{"formula": "Pu3Ga", "sg": "Pm-3m", "xc": "DFT-LDA", "remark": "not the ground state", "density of states within about 0.2 eV of the Fermi level [states/eV per atom]": 3.342, "mean Fermi velocity [10⁵ m/s]": 1.213, "spin polarisation near the Fermi level [%]": 59.16, "largest spin moment on one atom [μB]": 4.748}
{"formula": "IrCu", "sg": "C2/m", "case": "(010) surface plane, film 8.0 angstroms in thickness", "xc": "HSE06 hybrid DFT", "density of states within about 0.2 eV of the Fermi level [states/eV per atom]": 0.493}
{"formula": "Sr2Zn2BiAsF2", "sg": "Imma", "xc": "SevenNet-0 (machine-learned potential)", "formation energy [eV per atom]": -1.7}
{"formula": "Sn2Sb2Te5", "sg": "Cm", "case": "neutral Sb vacancy (site 1 of 2), 36-atom cell", "xc": "DFT (PBEsol)", "computed gap between filled and empty levels [eV]": 0.000}
{"formula": "Hf4RhIn", "sg": "P4/mmm", "xc": "DFT (PBEsol)", "density of states within about 0.2 eV of the Fermi level [states/eV per atom]": 0.704}
{"formula": "hexagonal perovskite Ba5Nb4O15", "case": "Ag-for-Nb substitution (6-fold site), 1/4 substitution", "xc": "r²SCAN+rVV10", "substitution energy [eV]": 12.6}
{"formula": "Ag5SnP2Se8", "sg": "P1", "case": "near pair", "xc": "HSE06 hybrid DFT", "computed widest gap near the Fermi level [eV]": 1.239, "computed gap between filled and empty levels [eV]": 1.239}
{"formula": "Au8Ga2Sb", "sg": "C2/m", "xc": "DFT (PBEsol)", "mean distance from Au to its 8 nearest neighbours [Å]": 2.833}
{"formula": "K2Li2ThS4", "sg": "C2/m", "xc": "DD-r²SCANH", "computed widest gap near the Fermi level [eV]": 4.509, "computed gap between filled and empty levels [eV]": 4.509}
{"formula": "TiV2N", "sg": "P4/nmm", "case": "Hf substituting for Ti, 1 in 8", "xc": "SevenNet-0 (machine-learned potential)", "substitution energy [eV]": 0.2}
{"formula": "GdPdAl", "case": "(10-10) surface slab, t ≈ 12 Å, outermost Gd atoms replaced with Sc", "xc": "DFT (PBEsol)", "work function [eV]": 3.5}
{"formula": "AsSeCl", "case": "neutral vacant Cl site in a sheet, periodic cell with 36 atoms", "xc": "HSEsol", "remark": "doubtful", "electron affinity [eV]": 5.0}
{"formula": "Ca3Mg3In2", "sg": "P-62m", "xc": "r2SCAN meta-GGA", "lattice constant a [Å]": 7.985, "lattice constant c [Å]": 4.272}
{"formula": "orthorhombic KNbO3", "case": "W-for-Nb substitution, 1/6 substitution", "xc": "r2SCAN meta-GGA", "lattice constant a [Å]": 3.983, "lattice constant b [Å]": 5.638, "lattice constant c [Å]": 5.641, "mean distance from the doped site to its 6 nearest neighbours [Å]": 1.939, "change in volume per atom [%]": -2.674}
{"formula": "SbGaTe3", "sg": "P2_1/m", "xc": "rVV10", "lowest optical phonon at the zone centre (negative if imaginary) [cm⁻¹]": 20.02}
{"formula": "Mg2Cd3Se2Te3", "sg": "Cm", "xc": "r2SCAN meta-GGA", "remark": "doubtful", "hole mass (harmonic mean over directions) [m_e]": 0.538}
{"formula": "Na2MgAlF7", "sg": "Imma", "case": "S substituting for F (next to 1 Al), 1 in 28", "xc": "vdW-DF-cx", "net spin moment of the cell [μB]": 1, "largest spin moment on one atom [μB]": 0.851}
{"formula": "Tl2HgSnTe4", "sg": "I-42m", "case": "(100) surface plane, film 8.4 angstroms in thickness", "xc": "HSE06 hybrid DFT", "computed band gap [eV]": 1.7}
{"formula": "Mg2NiAl3", "sg": "P6_3/mmc", "xc": "WC", "remark": "doubtful: it includes the strain energy of another functional's geometry", "formation energy [eV per atom]": -0.2}
{"formula": "VCoNi2Si5", "sg": "Imm2", "case": "(100) surface, 5.7 Å film", "xc": "DFT-LDA", "computed band gap [eV]": 0.0}
{"formula": "SrMg3SnN4", "sg": "Cm", "case": "neutral vacant Mg site (site 3 of 3), periodic cell with 27 atoms", "xc": "mBJ", "net spin moment of the cell [μB]": 2, "largest spin moment on one atom [μB]": 0.559}
{"formula": "Ni7GeSb2P2", "sg": "I4/mmm", "xc": "mBEEF", "density of states within about 0.4 eV of the Fermi level [states/eV per atom]": 0.425}
{"formula": "IrAl3", "sg": "P6_3/mmc", "case": "(0001) surface plane, film 15.5 angstroms in thickness", "xc": "DFT (PBEsol)", "computed band gap [eV]": 0.0}
{"formula": "Ta5Mn4Fe", "sg": "P4/mmm", "xc": "r2SCAN meta-GGA", "transverse speed of sound in a polycrystal [km/s]": 2.907, "elastic Debye temperature [K]": 399.5}